First-principles data

According to r2SCAN, orthorhombic K2CuO2 (Immm, orthorhombic) has an energy of formation of -1.1 eV/atom.
According to r²SCAN+U, orthorhombic NiPt3O6 (Cmmm, orthorhombic) has a calculated band gap of 0.5 eV.
At the r²SCAN+U level, monoclinic FeGa2O3(PO4) (Cm, monoclinic) shows an energy of formation of -2.2 eV/atom.
According to r2SCAN, monoclinic Tb4MnNi3Si4 (Pm, monoclinic) (remark: 4f moments left out) has a largest atomic moment of 3.49 μB, a magnetisation of 0.00 T, a size of the spin polarisation at Fermi level of 0.0 % and a lead of parallel spins over the best other order of -40 meV per magnetic atom.
At the PBE+U level, Mg5CoO6 (C2/m) shows a largest atomic moment of 2.57 μB, a magnetisation of 0.00 T and a lead of parallel spins over the best other order of -1 meV per magnetic atom.
According to r2SCAN, WRu8Pt (Amm2) has a density of 14.23 g/cm³, an energy above competing phases of 9 meV/atom, a cohesive energy of 6.46 eV/atom and a states at Fermi level of 0.66 per eV per atom.
At the r2SCAN level, Ag2IrO2(AsO4) (C2/m) shows a largest atomic moment of 0.56 μB, a magnetisation of 0.00 T and a lead of parallel spins over the best other order of -32 meV per magnetic atom.
At the r²SCAN+rVV10 level, rhombohedral CsCaCl3 (R-3c, rhombohedral) shows a net moment of 0.0 μB/atom.
At the r²SCAN+rVV10 level, VReCl6 (Fm-3m) shows a volume of 28 Å³/atom.
At the r2SCAN level, monoclinic Mg(BF4)I (Cm, monoclinic) shows a density of 3.29 g/cm³ and a cohesive energy of 4.59 eV/atom.
At the r²SCAN+rVV10 level, Bi2HgSe4 (C2/m) shows a density of 7.08 g/cm³ and a cohesive energy of 2.72 eV/atom.
At the r²SCAN+rVV10 level, tetragonal CuAuIn2Te4 (P-42m, tetragonal) shows a volume of 32 Å³/atom.
According to r²SCAN+rVV10, hexagonal Cs2KBi (P63/mmc, hexagonal) has a volume of 52 Å³/atom.
According to PBE0, KB2F7 (R-3m) has a calculated least direct gap of 10.58 eV, a density of 1.46 g/cm³ and an energy above competing phases of 13 meV/atom.
At the r2SCAN level, monoclinic Gd2Pt12B5 (Cm, monoclinic) shows a density of 16.09 g/cm³, an energy above competing phases of 31 meV/atom, a cohesive energy of 6.26 eV/atom and a states at Fermi level of 0.24 per eV per atom.
At the PBE level, cubic K2NiPdF6 (Fm-3m, cubic) shows a net moment of 0.0 μB/atom.
According to LDA against the same mixture, hexagonal YPt2Pb (P63/mmc, hexagonal) (compare: mixture) has an energy in LDA above the mixture of its competing phases of 57 meV per atom.
At the r²SCAN+rVV10 level, WTcO4Cl2 (I4/mmm) shows a volume of 17 Å³/atom.
At the PBE level, tetragonal LaRuB (P4/nmm, tetragonal) (nonmagnetic calculation) shows a volume of 21 Å³/atom.
At the an optimally tuned hybrid (PBE-based, with a spin-orbit correction) level, monoclinic Rb2NaVO4 (P21/m, monoclinic) shows a calculated excess of the least direct gap over the band gap, by the optimally tuned hybrid of 0.12 eV.
According to HSE06, NaTlF2 (P4/mmm) has a calculated least direct gap of 4.21 eV.
According to r²SCAN+rVV10, tetragonal Nb4SiTe4 (I4/mmm, tetragonal) has a volume of 32 Å³/atom.
According to HSE06 with 15% exact exchange, hexagonal CuReN2 (P63/mmc, hexagonal) (share: 15) has a band gap by HSE06 with 15% exact exchange of 0.99 eV.
According to PBEsol, rhombohedral Ra2LaBiO6 (R-3, rhombohedral) has a volume of 17 Å³/atom.